DFT results

PdAu6In [No. 38] by r²SCAN → heat of formation -0.14 eV/atom
MnTiS4 [No. 10] by r2SCAN+rVV10 → hole density-of-states effective mass 0.61 mₑ, effective density of states at the valence band edge at 300 K 1.2e+19 cm^-3, energy offset ΔE to the next same-spin valence band 0.01 eV
CaRhIn4 [No. 51] by r²SCAN → plasma frequency ω_p 3.68 eV, rms electron group velocity at E_F 7.78 ×10⁵ m/s, electrical resistivity times electron MFP 29.5 ×10⁻¹⁶ Ω m², smallest principal plasma frequency 3.06 eV, max. plasma freq. 4.48 eV, ρ × λ (best axis) 20.1 ×10⁻¹⁶ Ω m²
Ca2Au5Sn [I4mm] by r²SCAN → ε_2^inter(3 eV) 4.7, ε_2^inter(5 eV) 4.7
ScMg2 [No. 191] by r²SCAN → Sc-3d N(E_F) per eV per Sc atom 1.54
Ca2Ni4AlP3 [No. 115] by r²SCAN → ε_2^inter(0.5 eV) 42, ε_2^inter(0.75 eV) 29, ε_2^inter(1 eV) 22, ε_2^inter(1.25 eV) 18, ε_2^inter(1.5 eV) 14, ε_2^inter(2 eV) 10
Ca2YNi6Zn9 [No. 191] by r²SCAN → heat of formation -0.35 eV/atom
Ba3Pd2Bi7 [Cmmm] by r2SCAN+rVV10 → Ba-5d N(E_F) per eV per Ba atom 0.38, Pd-4d N(E_F) per eV per Pd atom 0.37, Bi-6s N(E_F) per eV per Bi atom 0.053, Bi-6p N(E_F) per eV per Bi atom 0.61